DFT results

According to r²SCAN, a Ga atom (with a share of the trapped electrons; neighbours O at 1.88, 1.88 and 1.91 Å; nearest metal In at 2.58 Å; 3.11 Å from the defect) at an O vacancy holding one H (charge -1; as H on metal; the missing O was bonded to 3 In; nearest metals In at 1.8 Å, In at 2.3 Å, In at 2.5 Å, Zn at 2.9 Å and Ga at 3.0 Å) in amorphous multicomponent oxide with In, Ga and Zn cations in a mole ratio of 2:3:1 (remark: a learned potential made the glass; metals trap two of the electrons, and in HSE06 such forms are almost never as stable as charge +1) has a ns(defect) − ns(no defect) within the same atom's sphere of 0.07.
At the r²SCAN level, a Ga atom (with a share of the trapped electrons; neighbours O at 1.86, 1.88 and 1.90 Å; nearest metal Ga at 2.43 Å; 4.04 Å from the defect) at interstitial H (charge -1; as a hydroxyl; nearest metals Ga at 2.5 Å, Ga at 2.5 Å, Ga at 2.6 Å, Ga at 3.0 Å and Ga at 3.1 Å) in amorphous Ga-Zn oxide (Ga:Zn = 2:1) (remark: a learned potential made the glass; metals trap two of the electrons; includes a lasting rearrangement of the glass) shows a ns(defect) − ns(no defect) within the same atom's sphere of 0.09.
According to r²SCAN, a Ga atom (with a share of the trapped electrons; neighbours O at 1.92, 1.94 and 2.04 Å; nearest metal In at 2.76 Å; 1.43 Å from the defect) at an O vacancy with one H 2.8 Å away (charge -1; as H on metal; the missing O was bonded to 3 In and 1 Ga; the metals nearest to the vacant site are Ga at 1.4 Å, In at 2.0 Å, In at 2.5 Å, In at 3.6 Å and Ga at 3.9 Å) in amorphous multicomponent oxide with In, Ga and Zn cations in a mole ratio of 3:1:1 (remark: a learned potential made the glass; metals trap two of the electrons, and in HSE06 such forms are almost never as stable as charge +1) has a ns(defect) − ns(no defect) within the same atom's sphere of 0.14.
According to r²SCAN, a Ga atom (with a share of the trapped electrons; neighbours O at 1.90, 1.96, 2.02 and 2.07 Å; nearest metal In at 2.71 Å; 4.5 Å from the defect) at interstitial H (charge -1; as a hydroxyl; nearest metals Ga at 2.3 Å, Ga at 2.4 Å, In at 2.6 Å, In at 2.8 Å and Ga at 3.0 Å) in amorphous InGaO_x (In/Ga = 2/1) (remark: a learned potential made the glass; it may ionize in a larger cell; metals trap two of the electrons, and in HSE06 such forms are almost never as stable as charge +1; includes a lasting rearrangement of the glass) has a ns(defect) − ns(no defect) within the same atom's sphere of 0.07.
According to r²SCAN, a Ga atom (with a share of the trapped electrons; neighbours O at 1.88, 1.93 and 2.02 Å; nearest metal Zn at 2.65 Å; 1.6 Å from the defect) at an O vacancy (charge 0; the missing O was bonded to 1 In, 1 Ga and 1 Zn; nearest metals Zn at 1.6 Å, Ga at 1.6 Å, In at 2.2 Å, Ga at 3.2 Å and Ga at 3.7 Å) in amorphous multicomponent oxide with In, Ga and Zn cations in a mole ratio of 3:2:1 (remark: a learned potential made the glass) has a ns(defect) − ns(no defect) within the same atom's sphere of 0.08.
At the r²SCAN level, a Zn atom (with a share of the trapped electrons; neighbours O at 1.95, 2.03 and 2.05 Å; nearest metal Ga at 2.41 Å; 2.92 Å from the defect) at an O vacancy holding one H (charge -1; as H on metal; the missing O was bonded to 2 Ga and 2 Zn; nearest metals Zn at 1.3 Å, Ga at 1.9 Å, Ga at 2.4 Å, Zn at 2.5 Å and Zn at 2.9 Å) in amorphous In-Ga-Zn oxide (In:Ga:Zn = 1:1:4) (remark: a learned potential made the glass; metals trap two of the electrons, and in HSE06 such forms are almost never as stable as charge +1) shows a ns(defect) − ns(no defect) within the same atom's sphere of 0.07.
At the r²SCAN level, a Zn atom (with a share of the trapped electrons; neighbours O at 1.95, 2.00 and 2.27 Å; nearest metal Ga at 2.35 Å; 2.57 Å from the defect) at interstitial H (charge -1; as a hydroxyl; nearest metals Zn at 2.6 Å, In at 2.7 Å, Ga at 3.4 Å, Ga at 3.5 Å and Zn at 3.6 Å) in a-InGaZnO4 (low density, 5.24 g/cc) (remark: a learned potential made the glass; metals trap two of the electrons, and in HSE06 such forms are almost never as stable as charge +1; includes a lasting rearrangement of the glass) shows a ns(defect) − ns(no defect) within the same atom's sphere of 0.08.
At the r²SCAN level, an In atom (with a share of the trapped electrons; neighbours O at 2.18, 2.24, 2.30 and 2.30 Å; nearest metal Zn at 3.05 Å; 1.75 Å from the defect) at an O vacancy (charge 0; the missing O was bonded to 2 In and 1 Zn; nearest metals In at 1.7 Å, In at 2.2 Å, Zn at 2.4 Å, In at 3.0 Å and In at 3.1 Å) in amorphous multicomponent oxide with In, Ga and Zn cations in a mole ratio of 2:1:3 (remark: a learned potential made the glass) shows a ns(defect) − ns(no defect) within the same atom's sphere of 0.15.
At the r²SCAN level, an In atom (with a share of the trapped electrons; neighbours O at 2.12, 2.13, 2.24 and 2.57 Å; nearest metal In at 2.86 Å; 1.87 Å from the defect) at an O vacancy (charge 0; the missing O was bonded to 4 In; nearest metals In at 1.9 Å, In at 2.1 Å, In at 2.3 Å, In at 2.8 Å and In at 3.9 Å) in In2O3 (amorphous) (remark: a learned potential made the glass; the structure isn't a minimum in HSE06; it may ionize in a larger cell) shows a ns(defect) − ns(no defect) within the same atom's sphere of 0.13.
According to r²SCAN, an In atom (with a share of the trapped electrons; neighbours O at 2.13, 2.14, 2.15 and 2.45 Å; nearest metal Zn at 2.76 Å; 1.9 Å from the defect) at an O vacancy (charge 0; the missing O was bonded to 1 In and 2 Zn; nearest metals Zn at 1.4 Å, Zn at 1.7 Å, In at 1.9 Å, Zn at 3.4 Å and Zn at 3.5 Å) in amorphous InZnO_x (In/Zn = 1/1) (remark: a learned potential made the glass) has a ns(defect) − ns(no defect) within the same atom's sphere of 0.05.
According to r²SCAN, a Ga atom (with a share of the trapped electrons; neighbours O at 1.90, 1.94 and 2.01 Å; H at 2.07 Å; nearest metal Ga at 2.49 Å; 1.44 Å from the defect) at an O vacancy holding one H (charge -1; as H on metal; the missing O was bonded to 3 Ga; nearest metals Ga at 1.4 Å, Ga at 1.7 Å, Ga at 2.1 Å, Ga at 3.1 Å and Ga at 3.5 Å) in Ga2O3 (amorphous) (remark: a learned potential made the glass; metals trap two of the electrons) has a ns(defect) − ns(no defect) within the same atom's sphere of 0.12.
According to r²SCAN, an In atom (with a share of the trapped electrons; neighbours O at 2.14, 2.15 and 2.26 Å; nearest metal In at 2.85 Å; 2.05 Å from the defect) at an O vacancy (charge 0; the missing O was bonded to 3 In and 1 Zn; nearest metals In at 2.1 Å, In at 2.1 Å, Zn at 2.6 Å, In at 2.9 Å and Zn at 3.7 Å) in amorphous multicomponent oxide with In, Ga and Zn cations in a mole ratio of 10:1:1 (remark: a learned potential made the glass) has a ns(defect) − ns(no defect) within the same atom's sphere of 0.18.